{"compound": "TaWS3Te", "system": "2D form", "method": "DFT (r2SCAN)", "remark": "doubtful", "work function φ [eV]": 5.74}
{"compound": "Pt4Pd3", "space_group": "Immm, orthorhombic", "system": "(100)-oriented surface, 6.9 Å thick film", "method": "DFT (LDA)", "work function φ [eV]": 5.09}